## LiAu2Al [Fm-3m]
DFT (LDA) results
average DOS within approximately ±0.2 eV of the Fermi level: 0.243 states/eV per atom
average vF: 13.03 10⁵ m/s
Hill shear modulus: 40.02 GPa
aggregate Young's modulus Y (VRH): 108.4 GPa
second-order elastic constant C11: 147.5 GPa
second-order elastic constant C12: 112.5 GPa